Simulation summary

Formula	Symmetry	Case	Theory	Result
TaNb2Ni2Al7	Cm	at 4 GPa	PBEsol	mean density of states in a window of roughly ±0.4 eV centred on E_F 0.594 states/eV per atom
tetragonal Ag₃Ba₂O₆Y	P4/mmm	-	optB88-vdW	mean density of states in a window of roughly ±0.4 eV centred on E_F 0.115 states/eV per atom
rhombohedral Ag₄Se₈Sn₃	R-3m	-2.4% equibiaxial strain in (11-20), other strain components zero	LDA	mean density of states in a window of roughly ±0.4 eV centred on E_F 0.303 states/eV per atom
trigonal Mo₃S₆Te₂Ti	P3m1	with the lattice vectors of ZrMo₃S₆Te₂	LAK	mean density of states in a window of roughly ±0.4 eV centred on E_F 0.241 states/eV per atom
trigonal OTi₆	P-31c	+2% biaxial strain parallel to (0001)	BLYP	mean density of states in a window of roughly ±0.4 eV centred on E_F 0.938 states/eV per atom
r-Al₂Ti	-	-2.4% equibiaxial strain in (100), other strain components zero	r2SCAN	mean density of states in a window of roughly ±0.4 eV centred on E_F 0.395 states/eV per atom; total energy per atom referenced to zero strain 17.77 meV atom⁻¹; average in-plane stress (tensile positive) -7.690 GPa
trigonal S₂Se₄Sn₅Te₄	P3m1	-	r2SCAN+rVV10	mean density of states in a window of roughly ±0.4 eV centred on E_F 0.232 states/eV per atom
Ti2Pt3S4Se6	P3m1	-	r2SCAN+D3(BJ)	mean density of states in a window of roughly ±0.4 eV centred on E_F 0.312 states/eV per atom
orthorhombic BiGeSe₂Y₄	Imma	-	PBEsol	mean density of states in a window of roughly ±0.4 eV centred on E_F 0.288 states/eV per atom
monoclinic CoNi₂RhRu₂	Cm	under 16 GPa	MS-PBEl	mean density of states in a window of roughly ±0.4 eV centred on E_F 1.148 states/eV per atom; near-E_F spin polarization -3.10 %; maximum atom-resolved spin moment 1.610 μB
monoclinic Mo₃PtS₇Te	Pm	-	rev-vdW-DF2	mean density of states in a window of roughly ±0.4 eV centred on E_F 0.168 states/eV per atom
monoclinic Hf₅PbSe₈	C2/m	+2% biaxial strain parallel to (100)	LDA	mean density of states in a window of roughly ±0.4 eV centred on E_F 0.506 states/eV per atom